Within RPBE ΔSCF on r2SCAN+rVV10 geometries, a surface O atom (bonded to 2 H; accepting an H bond from O, donating 2 H bonds to O; 2.1 Å above the adsorbate-free surface's top heavy atom) beside reacted OH (split into O (on Ti) and H2O (with OH from the slab, with no bond to the surface)) on fully oxygen-covered TiN(111), with the O adatoms extending the N sublattice and a third of them carrying H (coverage 1.08 per nm²) (remark: its lab check passed, but had no case like this; an idealized termination; other products may be lower) is found to have an O 1s core-level binding energy relative to EF (calibrated against one experimental peak) of 533.58 eV.

A surface O atom (bonded to 3 Zr; 1.7 Å below the surface's top heavy atom; one of 6 alike) of (-111)-oriented monoclinic ZrO2 with a hydroxylated surface holding 2.3 terminal OH, 2.3 bridged OH and 2.3 H2O per square nanometre was studied in r2SCAN ΔSCF on r2SCAN+rVV10 geometries (remark: its lab check passed, but had no case like this), where its O 1s XPS binding energy on the vacuum scale with single-line experimental calibration equals 534.25 eV, its ΔEB(O 1s) relative to the substrate line equals -0.26 eV, its O 1s initial-state shift vs. the substrate line equals -0.34 eV and its screening component of the substrate-referenced oxygen 1s binding-energy shift equals 0.08 eV.

Within HSE06 ΔSCF on r2SCAN+rVV10 geometries, an O atom (in C12H29HfO4; bonded to C and Hf; one of 3 alike) of reacted Hf(OiPr)4 (turned into C12H29HfO4 (with H from the slab, on O)) on SiO2(101) (α-cristobalite, single SiOH: 4.9 nm⁻²) (coverage 0.61 per nm²) (remark: its lab check passed, but had no case like this; other products may be lower) is found to have an O 1s BE (vs. E_vac of the adsorbate-free surface, one-point calibration to experiment) of 536.00 eV and a ΔEB(O 1s) relative to the substrate line of -1.95 eV.

Within PBEsol ΔSCF on r2SCAN+rVV10 geometries, a surface O atom (bonded to 5 Al; 2.2 Å below the adsorbate-free surface's top heavy atom; one of 2 alike) beside reacted InMe3 (split into CH3In (on O) and 2 × CH3 (on Al)) on bare (0001) surface of α-Al2O3 (coverage 0.73 per nm²) (remark: its lab check passed, but had no case like this; other products may be lower) is found to have an O 1s BE (vs. E_vac of the adsorbate-free surface, one-point calibration to experiment) of 535.82 eV and a ΔEB(O 1s) relative to the substrate line of 0.36 eV.